compound, space group, system, method, remark, result
monoclinic HfO2, -, "As-for-Hf substitution, total magnetization (μB): 1 for q = 0, 0 for q = -1", DD-r2SCAN, "one charge is never the lowest (negative U); the host also self-traps holes; such barriers missed their lab check, and real ones can be far lower", "E_b,p (classical, CC diagram, q = -1 before capture) 0.61 eV; ΔE_b for h⁺ capture (Marcus), initial charge state -1 0.27 eV"
4H-SiC, P6_3mc, "S-for-Si substitution, k-type Si site, M = 0 μB (q = 0), M = 1 μB (q = -1), metastable structure at q = 0", DD-r2SCAN, "from an extrapolated curve; such barriers missed their lab check, and real ones can be far lower", "E_b,n (classical, CC diagram, q = 0 before capture) 0.00 eV"
β-Si3N4, -, "pair made of a C-for-Si substitution and H at an interstitial site, μ_tot(q = 0) = 1 μB, μ_tot(q = -1) = 0 μB, q = -1 in a metastable atomic configuration", r2SCAN, "one charge is never the lowest (negative U); it has rearranged away from the named sites; from an extrapolated curve; such barriers missed their lab check, and real ones can be far lower", "E_b,p (classical, CC diagram, q = -1 before capture) 0.50 eV"
α-GaN, -, "N self-interstitial, total magnetization (μB): 1 for q = 0, 0 for q = -1", r2SCAN, "such barriers missed their lab check, and real ones can be far lower", "E_b,n (classical, CC diagram, q = 0 before capture) 0.05 eV; activation barrier for capture of an electron at charge 0, Marcus model 0.05 eV; E_b,p (classical, CC diagram, q = -1 before capture) 0.86 eV; ΔE_b for h⁺ capture (Marcus), initial charge state -1 0.72 eV"
Si-I, -, "pair made of substitutional Sn and H at an interstitial site, total magnetization (μB): 1 for q = 0, 0 for q = -1", r2SCAN, "one charge is never the lowest (negative U); from an extrapolated curve; such barriers missed their lab check, and real ones can be far lower", "E_b,n (classical, CC diagram, q = 0 before capture) 0.28 eV; E_b,p (classical, CC diagram, q = -1 before capture) 0.43 eV"
quartz (SiO2), P3_221, "vanadium-for-Si substitution, total magnetization (μB): 0 for q = +1, 1 for q = 0", HISS, "such barriers missed their lab check, and real ones can be far lower", "E_b,p (classical, CC diagram, q = 0 before capture) 0.63 eV; ΔE_b for h⁺ capture (Marcus), initial charge state 0 0.56 eV"
beta-Ga2O3, C2/m, "vacancy of O next to a vacancy of O, on the O site with 3 Ga neighbours at a mean 1.87 Å and the O site with 3 Ga neighbours at a mean 1.87 Å, net spin 1 μB at charge +1 and 0 μB at charge 0, in a metastable form at charge +1", HISS, "one charge is never the lowest (negative U); such barriers missed their lab check, and real ones can be far lower", "E_b,n (classical, CC diagram, q = +1 before capture) 0.24 eV; activation barrier for capture of an electron at charge +1, Marcus model 0.27 eV"
InGaZnO4, P2/m, "Zn on the Ga site, cation-ordered structure, total magnetic moment 1 μB for q = 0 and 0 μB for q = -1", HSE06, "such barriers missed their lab check, and real ones can be far lower", "E_b,n (classical, CC diagram, q = 0 before capture) 0.33 eV; activation barrier for capture of an electron at charge 0, Marcus model 0.70 eV; E_b,p (classical, CC diagram, q = -1 before capture) 0.00 eV; ΔE_b for h⁺ capture (Marcus), initial charge state -1 0.01 eV"